Q: What does transition-state theory on RPBE with r2SCAN+rVV10's prefactor give for a single Mo adatom at an A step (with a square microfacet) of Ag(111) (remark: the same calculation in r2SCAN+rVV10 missed its lab check on barriers; the adatom is metastable, as it's lower once it enters or rearranges the surface)?
A: The rate per path of hopping along the step's foot (25 °C) is 6.6e+07 s⁻¹, the rate per path of hopping along the step's foot (100 °C) is 5.5e+08 s⁻¹, the rate per path of hopping along the step's foot (250 °C) is 6.1e+09 s⁻¹ and the rate per path of hopping along the step's foot (400 °C) is 2.3e+10 s⁻¹.